When Mn_Al in rhombohedral lanthanum aluminate is calculated with DD-RSH-CAM (remark: this charge state isn't settled), the nearest-neighbour distance dNN of Mn (neighbour: O), charge -1 is 2.06 Å and the off-center displacement of Mn (charge state -1) is 0.00 Å.
We ran DD-RSH-CAM on Mn_Si in hafnon (hafnium silicate) and found that its nearest-neighbour distance dNN of Mn (neighbour: O), charge +3 is 1.62 Å, its off-center displacement of Mn (charge state +3) is 0.16 Å, its nearest-neighbour distance dNN of Mn (neighbour: O), charge +1 is 1.65 Å, its off-center displacement of Mn (charge state +1) is 0.00 Å, its nearest-neighbour distance dNN of Mn (neighbour: O), charge 0 is 1.72 Å and its off-center displacement of Mn (charge state 0) is 0.00 Å.
When Mnᵢ in magnesium aluminate spinel is calculated with DFT (r2SCAN), the nearest-neighbour distance dNN of Mn (neighbour: O), charge +4 is 1.91 Å, the nearest-neighbour distance dNN of Mn (neighbour: O), charge +3 is 1.90 Å, the nearest-neighbour distance dNN of Mn (neighbour: O), charge +2 is 1.89 Å, the nearest-neighbour distance dNN of Mn (neighbour: O), charge +1 is 1.91 Å and the nearest-neighbour distance dNN of Mn (neighbour: O), charge 0 is 1.79 Å.